compound	symmetry	system	functional	remark	result
hexagonal AuInBi	P6<sub>3</sub>mc	-	PET-OMat-S (machine-learned potential)	-	K<sub>0</sub> 51 GPa
orthorhombic Ca<sub>2</sub>Ga<sub>2</sub>O<sub>5</sub>	Ima2	Co atom occupying a Ga lattice site (4-fold site), Co doping level: 25%	DFT-HSE06	-	total magnetic moment per cell 4 μB; largest atomic spin magnetic moment 2.958 μB
Na3BrI2	Immm	(100) surface, 11.0 Å film	DFT-PBEsol	-	surface energy σ 0.24 J/m^2
LiMoOsAl	F-43m	(110) surface, 8.5 Å film	MS-PBEl	doubtful: it includes the strain energy of another functional's geometry	surface energy σ 2.43 J/m^2